Simulation summary

bare W(110), reaction HfCl4 → HfCl3* + Cl* at a full inhibitor layer of ethanethiol (bound by EtSH → C2H5S* + ½ H2; 6.1 per nm²), 1.48 nm² cell, gas at 10 Pa | transition-state theory on rev-vdW-DF2//r²SCAN+rVV10 (remark: not checked against measurements; an unconfirmed saddle; other bonds change too; the inhibitors move aside, over an unknown barrier; with estimated vibrations) | log10(forward TOF / s⁻¹) at 250 °C, without the back reaction: 2.4
an isolated pair of neutral As and W atoms, lowest electronic state found | scalar-relativistic r²SCAN | energy of the next electron configuration found above the lowest at 0.35 Å separation: 0.77 eV | energy of the next electron configuration found above the lowest at 0.4 Å separation: 0.13 eV | energy of the next electron configuration found above the lowest at 0.45 Å separation: 0.29 eV | energy of the next electron configuration found above the lowest at 0.5 Å separation: 0.71 eV | energy of the next electron configuration found above the lowest at 1.1 Å separation: 0.29 eV | energy of the next electron configuration found above the lowest at 1.2 Å separation: 0.47 eV
thermal ALD of TiSi2 on Si-terminated C54-TiSi2(111) from TiCpCl3, then SiH2Cl2, doses: 10 Pa for 2 s then 100 Pa for 10 s, with 5 s purges | a mean-field microkinetic model on optB88-vdW//rev-vdW-DF2 (worse than guessing on published processes) (remark: this model missed its lab check; the model has no sink for the precursor's carbon, so any that stays limits growth; saturation is unsure, as dense layers rebuild the surface; no growth of TiSi2, with solid SiC favoured; that may be false, as this functional puts deposition too far uphill) | net per-cycle Si growth at 200 °C: 0.00 atoms/nm² | net per-cycle Ti growth at 200 °C: 0.00 atoms/nm² | net per-cycle Si growth at 300 °C: 0.00 atoms/nm² | net per-cycle Ti growth at 300 °C: 0.00 atoms/nm² | net per-cycle Si growth at 400 °C: 0.00 atoms/nm² | net per-cycle Ti growth at 400 °C: 0.00 atoms/nm²
hydroxylated m-ZrO2(-111) at a bridging OH coverage of 4.5 nm⁻², surface Zr atom (bonded to 6 O, and to O of the adsorbate; 1.6 Å below the adsorbate-free surface's top heavy atom; one of 2 alike) beside the adsorbed product of the step O-H* + MoO2Cl2 → O-MoO2Cl* + HCl, surface coverage 0.75 nm⁻² | HSE06 ΔSCF on r²SCAN+rVV10 geometries (remark: its lab check passed, but had no case like this; the product may have lower forms; less sure for a transition metal in a compound) | XPS chemical shift of Zr 3d5/2 from the substrate component: 0.05 eV
aqueous [Si(C4H4O6)(OH)3]⁻, trigonal bipyramidal, singlet, ligand bound by 1 alcohol O and 1 carboxyl O, protonated at alcohol O and carboxyl O; ligand, in any protonation state: L-tartrate | B3LYP-D4/C-PCM with no outer waters | bond length from Si to the ligand's alcohol O: 1.698 Å | length of the bond between Si and the carboxyl O of the ligand: 1.935 Å | d_min(Si–OH): 1.670 Å | d_max(Si–OH): 1.709 Å
isolated Ag adatom on Ag(111) biaxially stretched by 3% | transition-state theory on PBEsol with r²SCAN+rVV10's prefactor (remark: not checked against measurements; only a scale, as the barrier is under 3 kT) | hopping rate per path in the easiest direction at 25 °C: 7.9e+10 s⁻¹ | hopping rate per path in the easiest direction at 100 °C: 1.4e+11 s⁻¹ | hopping rate per path in the easiest direction at 250 °C: 2.7e+11 s⁻¹ | hopping rate per path in the easiest direction at 400 °C: 3.9e+11 s⁻¹
amorphous In-Ga-Zn oxide (In:Ga:Zn = 2:1:1), O atom (neighbours Ga at 1.92 Å (which has 5 O), In at 2.02 Å (5 O), In at 2.03 Å (6 O); 3.75 Å from the defect) at an O vacancy (charge 0; the missing O was bonded to 2 In, 1 Ga and 1 Zn; nearest metals Zn at 1.4 Å, In at 2.3 Å, In at 2.4 Å, Ga at 2.4 Å and Zn at 3.5 Å) | DFT-r2SCAN (remark: such values missed their lab check; a learned potential made the glass; it may ionize in a larger cell) | ¹⁷O quadrupolar coupling constant C_Q: 4.74 MHz | quadrupolar asymmetry parameter η_Q: 0.53
amorphous SiO2 with 4.1 OH per nm², Hf atom (in HfI2; bonded to 2 I, and to 2 O of the surface) of the adsorbed product of the step O-H* + O-HfI3* → (O)2HfI2* + HI (earlier: HfI4 binds at O-H and loses I as HI), coverage 0.69 per nm² | r²SCAN ΔSCF on r²SCAN+rVV10 geometries (remark: its lab check passed, but had no case like this; one small patch, and a learned potential made the glass; the surface is metastable, as it has a lower form; its calibration, in a metal, may not carry over; the product may have lower forms; less sure for a transition metal in a compound) | Hf 4f7/2 XPS peak position on a binding-energy scale zeroed at the adsorbate-free surface's vacuum level and calibrated with one measured line: 22.90 eV
reaction TiCpCl3* → TiCl3* + (Cp)* on Al-terminated γ-TiAl(110) | RPBE//rev-vdW-DF2 (remark: may include the slab's own magnetism; DFT didn't follow the whole path; the saddle is mainly another motion than the bond's breaking) | barrier height from the adsorbed reactant to the transition state: 1.66 eV | transition-state level on the energy profile, with the gas-phase reactant as zero: 1.45 eV
amorphous In-Ga-Zn-O (In:Ga:Zn = 1:1:4), Zn atom (neighbours O at 1.96, 1.96, 1.97 and 2.03 Å; nearest metal Zn at 2.87 Å), defect-free quenched configuration #3 | HSE06 ΔSCF on r²SCAN geometries (remark: not checked against measurements; a learned potential made the glass) | core-electron binding energy shift ΔCEBE of Zn 2p from the Zn mean in the defect-free film: -0.04 eV
skutterudite iridium triphosphide (Im-3) | rev-vdW-DF2 (remark: not checked against measurements) | enthalpy of formation (from solid Ir and black phosphorus): -0.65 eV/atom
gas-phase dissociative electron attachment e⁻ + InMe2(AsH3) → InMe(AsH3)⁻ + CH3 | PBE0-D3(BJ)//ωB97X-D3(BJ) (remark: not checked against measurements) | thermochemical threshold E_th(0 K): 0.95 eV
Mg-Zr co-doped wurtzite GaN with 16.7% Mg and 16.7% Zr on the cation sites, fully relaxed, single Ga32Mg8Zr8N48 SQS | r²SCAN+rVV10 (remark: not checked against measurements) | electromechanical coupling coefficient k_t²: 10.3 %
initially bare Si(100), with buckled dimers (p(2×2)), after adsorbing 10.2 Cl per nm², 1.18 nm² cell | r²SCAN+rVV10 (remark: a rebuilt layer, which a real surface needn't reach; this method missed its lab check on level shifts) | surface-modification-induced change in vacuum level relative to the electrostatic potential at the slab center: 0.72 eV
chlorine substituted for nickel at the (110) twin boundary in MnP-structured NiSi, with 1.47 solute atoms per square nanometre | DFT-PBEsol (remark: not checked against measurements) | segregation energy at the most favourable site relative to the corresponding bulk NiSi site, negative if bound: -1.14 eV
Ru(0001)-(1×1)-H with H in all fcc hollows, O atom (in C3H7O; bonded to C, and to 3 Ru of the surface) of reacted acetone (turned into C3H7O (with H from the slab, on Ru)), surface coverage 0.99 nm⁻² | r²SCAN ΔSCF on r²SCAN+rVV10 geometries (remark: other products may be lower) | oxygen 1s electron binding energy below the Fermi level after calibration against a single experimental peak: 531.16 eV
Si–C bond hydrolysis of the low-k SiCOH model cluster Si(OSiH3)2(OH)-CH3 in liquid water, microsolvated by 3 additional waters, in pure water, direct adduct-free channel, not the lowest channel located | ωB97M-V/SMD//B3LYP-D4 (remark: this method missed its lab check) | ΔG‡(25 °C, largest rise from reactants or any earlier minimum): 210.2 kJ/mol
aqueous cleavage of the Si-O bond of SiF3-OSi(CH3)3 (a cluster model of a silylated oxide or low-k film) by acid hydrolysis with H3O⁺, 3 added explicit waters, c(etchant) = 1 mol/L, along the associative path | ωB97M-V/SMD//B3LYP-D4 (remark: this method missed its lab check; the vibrations don't confirm a saddle) | ΔG‡ of TS4 (Si–O bond scission) measured from the separated reactants at 25 °C: 72.9 kJ/mol
Hf-substitutional Ta in freestanding ML 1T-HfS2 | r²SCAN+rVV10 (remark: depends on the cell's size; such values missed their lab check) | (−/2−) level relative to the valence band maximum: 2.07 eV | (−/2−) level's depth below the conduction band minimum: -0.44 eV | absolute (-1/-2) transition level (vacuum level = 0): -4.64 eV
gaseous Al(N(CH3)2)(CH3)2, N2 bath gas at 100 Pa, reactant at 10 Pa | unimolecular rate theory on ωB97M(2)//PBE0-D3(BJ) (remark: the same calculation in ωB97M-V missed its lab check on main-group rates) | log10 of the total first-order rate constant for one-step unimolecular decomposition, in s⁻¹, at 100 °C: -10.6 | log10 of the total first-order rate constant for one-step unimolecular decomposition, in s⁻¹, at 200 °C: -5.5 | log10 of the total first-order rate constant for one-step unimolecular decomposition, in s⁻¹, at 300 °C: -2.2 | log10 of the total first-order rate constant for one-step unimolecular decomposition, in s⁻¹, at 400 °C: 0.2 | onset temperature of one-step unimolecular decomposition, criterion k_tot = 0.01 s⁻¹: 305 °C
gaseous Sn(iPr)⁻, triplet, anion of: isopropyltin | B2GP-PLYP-D3(BJ)//ωB97X-D3(BJ) (remark: the singlet is spin-contaminated, so the true gap is probably about twice this) | singlet–triplet electronic energy gap (E_S − E_T): 0.22 eV
interstitially incorporated Al in amorphous LaAlO3, q = +1, cell-to-cell mean | DFT-r2SCAN (remark: not checked against measurements; a learned potential made the glass; a saddle is unconfirmed) | energy barrier to migrate 10 Å from the most stable site: 3.44 eV
ZrCp(NMe2)3 adsorbed on Si0.5Ge0.5(100)-(2×1), with one Cl on each dimer atom, associative (non-dissociative) adsorption at 0.82 nm⁻² | r²SCAN+rVV10 (remark: not checked against measurements; the gap nearly closes, so it's sensitive to the cell and method; one random arrangement of the alloy) | electronic adsorption energy ΔE_ads, exothermic negative: -0.64 eV
β-Si3N4(0001) with 6.0 OH and 6.0 NH per nm², reaction O-H* + MoO2Br2 → O-MoOBr2(OH)*, 1.50 nm² cell, gas at 10 Pa | transition-state theory on HSE06-D3(BJ)//r²SCAN+rVV10 (remark: r2SCAN+rVV10 missed its lab check on sticking probabilities; a lower path may exist; the slab has a lower form; with estimated vibrations) | decadic logarithm of the rate coefficient in s⁻¹ for reaction out of the adsorbed state at 250 °C: 0.9